Simulation summary

- Pt2Ti2SiGe (#115), -2.4% strain applied along the [100] axis: DFT (PBE) computed direct gap Eg,dir 0.760 eV